DFT results

- atomic O adsorbed on fluorinated α-Al2O3(0001), with 5.1 terminal F and 5.1 bridging F per nm², surface concentration 0.73E14 cm-2: r²SCAN+rVV10 (remark: a bond of the surface opens) shortest adsorbate–surface O–Al distance 1.77 Å, min d(O–O) (adsorbate–substrate) 1.48 Å